HSE06 run on diamond cubic silicon (Fd3̄m), nearest-neighbor V_Si–Sn_Si pair, ground-state configuration in each charge state (remark: the spin is unsure) finished: CTL (+1/0) referenced to the valence band edge, cell volume changed hydrostatically by -1.5% = 0.190 eV, CTL (+1/0) referenced to the valence band edge, cell volume changed hydrostatically by +1.5% = 0.206 eV, charge transition level ε(+1/0) relative to the VBM at -2% biaxial strain in the (001) plane, most favorable defect orientation = 0.149 eV, charge transition level ε(+1/0) relative to the VBM at +2% biaxial strain in the (001) plane, most favorable defect orientation = 0.078 eV, Fermi level above E_V at which the stable charge state changes between +1 and 0, for the lowest-energy defect orientation at -1% strain under uniaxial stress along [110] = 0.120 eV, Fermi level above E_V at which the stable charge state changes between +1 and 0, for the lowest-energy defect orientation at +1% strain under uniaxial stress along [110] = 0.180 eV
RPBE//rev-vdW-DF2 run on AlH₃Cl* → AlH₂Cl* + H* on the Al-terminated θ-CuAl₂(001) surface (remark: this method puts whole depositions too far uphill) finished: energy change of the surface reaction, each species adsorbed on its own = 0.14 eV
optB88-vdW//rev-vdW-DF2 run on CH₃NC(CH₃)(O)NCH₃* → CH₃NC(CH₃)O* + CH₃N* on Ru(0001) (remark: not checked against measurements) finished: energy change of the surface reaction, each species adsorbed on its own = -1.60 eV
r2SCAN+rVV10 run on Ru_6 cluster on the clean TaC(100) surface, most stable of the structures adsorbed flat finished: shortest Ru-Ru distance in the cluster = 2.48 angstrom, minimum distance to surface C atoms = 1.95 angstrom, total Bader charge of the cluster = -0.90 e, m_s of the cluster (Hirshfeld, net) = 0.6 μ_B, metal–support adhesion energy of the whole cluster, with the free cluster held in its adsorbed shape (positive if bound) = 18.28 eV
CCSD(T)//PBE0-D3(BJ) run on gas-phase reaction AsCl2(NHMe) → AsCl2 + NHMe (remark: not checked against measurements) finished: bond dissociation energy at 298 K (as an enthalpy) = 273.1 kJ/mol
harmonic transition-state theory on rev-vdW-DF2 run on the reaction Ru(C2H5)F4* → RuF4* + C2H5* on Al-terminated RuAl(100) (remark: this method missed its lab check on barriers; only an estimate, as no saddle converged) finished: 200 °C forward rate constant, log10(k/s⁻¹) = -4.4, 300 °C forward rate constant, log10(k/s⁻¹) = -1.2, 400 °C forward rate constant, log10(k/s⁻¹) = 1.0, log10(k_rev/s⁻¹) at 300 °C, per site at unit coverages = -3.5
HSE06 run on an O vacancy in amorphous InGaZnO4 of low density (4.75 g/cm³), 168-atom sample no. 4, Fermi level at the conduction band minimum, against ½O2 (remark: a learned potential made the glass; not checked against measurements; corrected for the glass's own relaxation) finished: E_form,min + E_mig (long-range), charge +2 = 4.21 eV
rev-vdW-DF2 run on single Cu adatom on bare wurtzite ZnO(10-10), before reaction with the surface (remark: the same calculation in r2SCAN+rVV10 missed its lab check) finished: energy required to remove the adatom from the surface to vacuum as a free atom = 1.79 eV